DFT results

[r2SCAN+rVV10] Fr2IBr5 (R-3m): density = 5.25 g/cm^3, energy relative to competing phases = -3 meV/atom
[r2SCAN with spin-orbit coupling] Cu2MgAl2Te5 (C2): r2SCAN spin splitting at the conduction band minimum = 0.000 meV, αR (CBM, r2SCAN) = 0.04 eV Å, valley splitting at the valence band maximum (r2SCAN) = 0.000 meV